Relaxed structures from a DFT study of a Si dangling bond (backed by two Si and one O) near the interface of HfO2 on Si(001)

They can include metastable forms and reference structures, such as a clean host or a free molecule. Learned potentials proposed many of the starting structures, and made any amorphous part.

A reaction's end (FH5Hf39O90Si104), relaxed in HSE06:
239
Lattice="10.8885 0 0 0 10.8885 0 -0.3885 -0.5417 31.6355" pbc="T T T"
O 6.514 9.579 0.01
O 1.324 9.368 0.213
O 1.101 3.99 0.363
Si 7.649 8.38 0.405
Si 0.14 10.488 0.425
Si 5.429 10.75 0.479
Si 2.379 2.981 0.566
Si 5.875 4.929 0.74
Si 10.861 5.126 0.668
Si 7.488 3.153 0.794
Si 2.389 8.294 0.791
Si 1.225 1.273 1.742
Si 9.337 9.453 1.721
Si 6.587 1.328 1.923
Si 3.999 4.034 1.911
Si 6.704 6.776 1.907
Si 3.976 9.541 1.924
Si 9.31 4.021 1.991
Si 1.167 6.7 1.961
Si 2.558 -0.002 3.228
Si 8.049 -0.047 3.158
Si 10.737 2.588 3.189
Si 5.299 8.107 3.247
Si 10.654 8.117 3.203
Si 5.231 2.637 3.319
Si 2.626 5.399 3.259
Si 8.047 5.466 3.33
Si 1.217 4.002 4.543
Si 1.17 9.485 4.542
Si 9.375 1.284 4.58
Si 6.634 4.048 4.601
Si 3.924 6.777 4.627
Si 6.683 9.493 4.552
Si 3.889 1.301 4.663
Si 9.401 6.79 4.672
Si 5.304 -0.066 5.938
Si 10.719 -0.064 5.945
Si 8.013 2.67 5.925
Si 10.776 5.38 5.936
Si 2.532 8.135 5.932
Si 2.54 2.684 5.975
Si 5.278 5.401 5.97
Si 8.006 8.151 5.963
Si 1.178 1.312 7.301
Si 6.65 1.312 7.302
Si 3.913 4.042 7.331
Si 9.382 4.033 7.273
Si 1.214 6.752 7.319
Si 6.647 6.778 7.299
Si 3.921 9.475 7.28
Si 9.364 9.488 7.333
Si 2.564 -0.045 8.622
Si 8.027 5.408 8.615
Si 5.266 8.116 8.649
Si 7.999 -0.041 8.685
Si 5.285 2.669 8.666
Si 10.721 2.682 8.651
Si 2.565 5.402 8.699
Si 10.722 8.109 8.669
Si 3.895 1.303 10.008
Si 9.37 1.337 10.017
Si 1.185 4.026 10.036
Si 6.669 4.067 9.975
Si 9.361 6.737 10.023
Si 3.944 6.762 10.041
Si 1.222 9.486 9.988
Si 6.607 9.475 10.021
Si -0.124 -0.023 11.333
Si 8.025 2.737 11.342
Si 5.232 -0.052 11.377
Si 2.548 2.656 11.387
Si 5.314 5.381 11.372
Si 10.726 5.393 11.401
Si 2.57 8.137 11.363
Si 7.95 8.071 11.353
Si 6.586 1.415 12.616
Si 9.357 9.479 12.573
Si 3.941 4.015 12.71
Si 1.245 6.756 12.715
Si 1.198 1.308 12.785
Si 9.369 4.046 12.788
Si 6.629 6.714 12.798
Si 3.886 9.472 12.783
Si 7.989 0.029 13.793
Si 10.691 8.136 13.941
Si 5.274 2.683 14.116
Si 2.648 5.397 14.074
Si 5.223 8.069 14.128
Si 2.546 -0.045 14.181
Si -0.123 2.711 14.154
Si 7.999 5.358 14.193
Si 6.681 9.582 15.139
Si 9.243 1.304 15.281
Si 9.468 6.76 15.392
Si 1.119 9.405 15.411
Si 3.964 1.295 15.543
Si 1.313 4.081 15.493
Si 6.593 4.014 15.586
Si 3.922 6.705 15.61
Si 8.117 8.339 16.419
Si 10.328 10.589 16.543
Si 1.984 7.599 16.627
Si 5.549 -0.021 16.731
Si 0.335 5.854 16.689
Si 7.681 2.281 16.754
Si 2.91 2.954 16.866
Si 5.138 5.193 17.082
O 9.182 9.478 17.185
O 6.636 1.101 17.293
O 6.985 7.66 17.321
O 4.025 4.011 17.536
H 8.382 2.82 17.943
O 10.591 0.416 18.003
H 2.181 8.022 18.03
O 4.996 9.901 17.952
O 2.337 2.308 18.249
O -0.031 5.411 18.195
O 5.723 5.756 18.503
Hf 5.968 8.009 19.016
Hf 9.226 10.234 19.291
Hf 0.994 1.401 19.444
O 7.71 8.991 19.401
O 1.669 10.301 19.534
O 3.901 7.901 19.565
Hf 3.673 10.01 19.704
O 10.576 2.844 19.775
O 8.578 6.158 19.845
O 8.085 0.897 19.87
O 4.33 1.069 19.936
Hf 10.109 4.865 19.945
O 5.969 3.019 20.034
Hf 3.943 3.177 20.217
O 10.101 8.757 20.303
Hf 6.824 4.963 20.432
O 2.48 4.569 20.48
O 8.503 3.783 20.629
O 5.481 9.732 20.614
O 6.51 7.128 20.714
O 10.485 0.386 20.764
Hf 6.25 0.891 20.768
O 2.089 1.987 21.049
O 4.811 5.065 21.043
Hf 3.336 6.625 21.127
Hf 8.368 7.856 21.157
Hf 9.21 2.019 21.36
O 0.334 5.291 21.524
Hf 0.849 9.59 21.471
O 1.514 7.658 21.57
O 2.939 10.09 21.628
O 7.6 9.922 21.89
O 7.319 1.938 22.165
O 4.045 2.892 22.242
Hf 1.646 3.823 22.269
O 4.415 7.68 22.315
O 9.131 6.377 22.412
O -0.232 2.83 22.549
O 6.898 4.983 22.473
O 5.241 0.485 22.638
Hf 3.194 0.889 22.734
O 10.177 8.759 22.846
Hf 5.685 9.129 22.751
O 3.037 5.439 22.921
Hf 0.15 6.783 22.988
Hf 5.029 4.54 23.219
O 7.405 7.984 23.229
O 1.07 -0.236 23.265
O 9.222 0.781 23.401
O 2.026 2.273 23.661
Hf 8.609 9.772 23.708
O 0.855 5.057 24.036
Hf 7.829 6.031 24.012
Hf 0.206 1.493 24.089
Hf 6.78 1.513 24.076
O 1.63 7.741 24.336
O 6.055 3.286 24.354
O 6.658 10.379 24.439
O 3.305 -0.231 24.483
O 5.724 6.014 24.509
O 4.964 8.617 24.746
O 9.924 6.668 24.825
Hf 2.615 5.993 24.917
O 3.677 4.242 25.098
O 8.539 4.44 25.207
Hf 1.661 9.598 25.246
O 0.253 2.872 25.544
O 5.099 1.399 25.579
O 8.864 9.634 25.696
O 0.741 0.422 25.795
O 7.974 1.523 25.765
Hf 10.502 4.812 25.753
O 7.642 7.071 25.832
Hf 4.808 10.316 25.869
Hf 5.666 7.284 26.093
Hf 4.32 3.006 26.466
O 1.399 5.663 26.501
O 3.645 6.85 26.454
Hf 9.412 7.79 26.552
O 0.355 8.723 26.724
Hf 7.778 3.304 26.834
O 3.075 9.506 26.762
O 5.909 4.169 26.91
O 6.221 9.221 27.042
Hf 8.021 -0.108 27.308
O 9.764 3.395 27.345
Hf 0.486 1.852 27.374
O 2.482 2.732 27.409
O 9.884 6.005 27.481
O 4.501 0.359 27.934
O 9.832 0.504 27.871
O 7.118 1.724 28.033
Hf 2.293 6.658 28.054
O 6.086 6.759 28.114
O 8.908 8.91 28.204
O 1.433 0.223 28.544
O 3.655 5.306 28.645
O 7.819 4.362 28.709
Hf -0.067 9.731 28.69
Hf 3.124 9.939 28.746
O 4.721 2.969 28.825
Hf 5.834 4.902 28.88
Hf 10.046 4.64 29.006
O 1.664 8.461 28.972
O 0.5 3.011 29.105
O 1.152 5.406 29.137
O 6.958 -0.427 29.173
Hf 6.391 8.504 29.176
Hf 5.648 1.18 29.285
Hf 2.466 3.654 29.258
O 4.426 8.546 29.311
O 7.497 7.387 30.508
O 10.23 10.232 30.532
O 4.55 0.065 30.73
O 2.672 2.307 30.739
O 5.487 4.834 30.819
O 9.79 5.063 30.93
H 7.338 2.253 30.964
H 2.672 5.908 31.137
F 2.79 4.953 31.194
H 2.692 7.216 31.182

A reaction's end (FH5Hf39O90Si104), relaxed in HSE06:
239
Lattice="10.8885 0 0 0 10.8885 0 -0.3885 -0.5417 31.6355" pbc="T T T"
O 6.523 9.601 0.005
O 1.384 9.382 0.214
O 1.207 4.14 0.325
Si 7.663 8.413 0.411
Si 0.194 10.507 0.425
Si 5.42 10.756 0.469
Si 2.424 3.071 0.574
Si 5.861 4.975 0.739
Si 10.866 5.161 0.666
Si 7.473 3.186 0.788
Si 2.404 8.255 0.783
Si 1.257 1.325 1.719
Si 9.359 9.493 1.717
Si 6.572 1.354 1.906
Si 4.002 4.112 1.941
Si 6.716 6.808 1.904
Si 3.975 9.537 1.91
Si 9.321 4.028 1.976
Si 1.129 6.741 1.982
Si 8.048 -0.013 3.145
Si 2.573 0.025 3.207
Si 10.747 2.607 3.183
Si 5.308 8.133 3.247
Si 10.641 8.158 3.224
Si 5.233 2.673 3.313
Si 2.601 5.448 3.278
Si 8.063 5.488 3.316
Si 1.214 4.024 4.55
Si 1.176 9.526 4.538
Si 6.691 9.52 4.548
Si 9.378 1.307 4.575
Si 6.644 4.077 4.593
Si 3.926 6.812 4.631
Si 3.892 1.327 4.654
Si 9.395 6.814 4.678
Si 5.31 -0.038 5.932
Si 10.719 -0.037 5.945
Si 8.018 2.695 5.921
Si 10.774 5.405 5.94
Si 2.535 8.171 5.932
Si 2.54 2.703 5.974
Si 5.28 5.424 5.965
Si 8.002 8.175 5.968
Si 1.178 1.335 7.303
Si 6.655 1.335 7.299
Si 3.916 4.062 7.326
Si 9.382 4.056 7.276
Si 1.217 6.778 7.316
Si 6.643 6.8 7.301
Si 3.925 9.505 7.281
Si 9.367 9.508 7.333
Si 2.564 -0.022 8.624
Si 8.024 5.43 8.617
Si 5.264 8.139 8.65
Si 8 -0.022 8.683
Si 5.287 2.689 8.665
Si 10.721 2.704 8.653
Si 2.567 5.423 8.694
Si 10.723 8.129 8.67
Si 3.896 1.323 10.009
Si 9.371 1.355 10.018
Si 1.187 4.047 10.036
Si 6.669 4.085 9.977
Si 3.943 6.781 10.042
Si 9.362 6.756 10.024
Si 1.223 9.504 9.99
Si 6.608 9.494 10.022
Si -0.124 -0.007 11.335
Si 8.024 2.752 11.344
Si 5.232 -0.036 11.379
Si 2.547 2.675 11.389
Si 5.312 5.398 11.374
Si 10.726 5.409 11.403
Si 7.949 8.088 11.355
Si 2.568 8.153 11.365
Si 6.586 1.429 12.618
Si 9.357 9.493 12.576
Si 3.94 4.031 12.714
Si 1.245 6.77 12.718
Si 1.198 1.323 12.787
Si 9.369 4.059 12.79
Si 6.629 6.729 12.8
Si 3.886 9.486 12.785
Si 7.988 0.041 13.795
Si 10.689 8.146 13.945
Si 5.272 2.694 14.119
Si 2.647 5.41 14.08
Si 5.221 8.081 14.13
Si 2.543 -0.033 14.183
Si -0.124 2.723 14.158
Si 7.998 5.37 14.195
Si 6.68 9.592 15.139
Si 9.241 1.314 15.285
Si 9.468 6.768 15.398
Si 1.118 9.414 15.413
Si 3.963 1.304 15.546
Si 1.312 4.091 15.499
Si 6.593 4.022 15.588
Si 3.922 6.715 15.617
Si 8.111 8.344 16.419
Si 10.324 10.594 16.544
Si 1.983 7.609 16.632
Si 5.547 -0.015 16.732
Si 0.334 5.861 16.699
Si 7.678 2.288 16.758
Si 2.909 2.96 16.872
Si 5.139 5.199 17.086
O 9.177 9.483 17.185
O 6.633 1.107 17.296
O 6.976 7.662 17.317
O 4.025 4.017 17.539
H 8.377 2.826 17.95
O 10.587 0.416 18.006
H 2.179 8.037 18.034
O 4.994 9.903 17.95
O -0.03 5.413 18.206
O 2.341 2.314 18.258
O 5.727 5.755 18.509
Hf 5.97 8 19.023
Hf 9.225 10.226 19.293
Hf 0.994 1.395 19.445
O 7.716 8.975 19.402
O 1.67 10.296 19.529
O 3.902 7.892 19.567
Hf 3.673 10 19.699
O 10.572 2.835 19.774
O 8.578 6.144 19.849
O 8.081 0.886 19.875
O 4.325 1.061 19.939
O 5.965 3.01 20.037
Hf 10.112 4.853 19.954
Hf 3.939 3.169 20.218
O 10.105 8.746 20.3
Hf 6.825 4.952 20.441
O 2.48 4.562 20.487
O 8.503 3.772 20.638
O 5.484 9.724 20.608
O 6.514 7.118 20.724
O 10.485 0.377 20.762
Hf 6.244 0.887 20.768
O 4.81 5.056 21.049
O 2.086 1.978 21.051
Hf 3.333 6.615 21.132
Hf 8.375 7.843 21.16
Hf 9.208 2.006 21.363
O 0.337 5.276 21.535
Hf 0.849 9.578 21.465
O 1.513 7.645 21.574
O 2.938 10.074 21.621
O 7.606 9.896 21.884
O 7.313 1.928 22.171
O 4.037 2.883 22.244
Hf 1.653 3.812 22.279
O 4.417 7.67 22.314
O 9.134 6.358 22.416
O -0.229 2.82 22.547
O 6.895 4.955 22.485
O 5.237 0.47 22.634
Hf 3.189 0.869 22.732
Hf 5.692 9.112 22.747
O 10.18 8.74 22.843
O 3.035 5.438 22.932
Hf 0.154 6.767 22.995
Hf 5.017 4.533 23.222
O 7.41 7.966 23.234
O 1.072 -0.247 23.253
O 9.227 0.763 23.385
O 2.029 2.256 23.665
Hf 8.613 9.756 23.704
Hf 7.831 6.012 24.014
Hf 0.204 1.479 24.078
Hf 6.77 1.494 24.079
O 0.861 5.044 24.054
O 1.629 7.724 24.346
O 6.01 3.26 24.382
O 6.66 10.359 24.427
O 3.3 -0.257 24.476
O 5.725 5.996 24.513
O 4.967 8.585 24.748
O 9.927 6.65 24.833
Hf 2.613 5.987 24.947
O 3.667 4.237 25.093
O 8.546 4.42 25.206
Hf 1.654 9.579 25.249
O 0.244 2.851 25.539
O 5.11 1.353 25.571
O 7.982 1.51 25.749
O 8.858 9.606 25.688
O 0.725 0.398 25.78
Hf 10.509 4.794 25.763
O 7.643 7.04 25.839
Hf 4.798 10.281 25.867
Hf 5.669 7.256 26.101
Hf 4.357 2.987 26.423
O 1.407 5.648 26.538
O 3.651 6.822 26.497
Hf 9.409 7.765 26.556
O 0.335 8.717 26.726
Hf 7.785 3.286 26.834
O 3.066 9.487 26.753
O 5.923 4.17 26.899
O 6.225 9.194 27.036
Hf 8.016 -0.133 27.293
O 9.766 3.368 27.349
Hf 0.471 1.807 27.358
O 2.495 2.679 27.357
O 9.887 5.977 27.495
O 4.503 0.326 27.923
O 9.827 0.469 27.865
O 7.113 1.701 28.011
Hf 2.32 6.623 28.122
O 6.101 6.73 28.126
O 8.874 8.9 28.193
O 1.426 0.194 28.539
O 7.818 4.325 28.721
O 3.664 5.254 28.684
Hf -0.075 9.694 28.703
Hf 3.123 9.915 28.744
O 4.727 2.936 28.769
Hf 5.841 4.874 28.881
Hf 10.066 4.597 29.011
O 1.673 8.445 28.954
O 0.513 2.949 29.091
O 6.956 -0.438 29.167
Hf 2.483 3.596 29.175
O 1.177 5.33 29.167
Hf 6.401 8.49 29.165
Hf 5.645 1.156 29.267
O 4.439 8.532 29.282
H 9.843 7.594 29.993
H -0.306 7.484 30.061
O 7.52 7.405 30.518
O 10.265 10.265 30.541
O 4.526 0.054 30.713
O 2.761 2.423 30.764
O 5.412 4.827 30.809
O 9.757 5.025 30.924
H 7.313 2.292 30.954
F 2.702 6.947 31.181
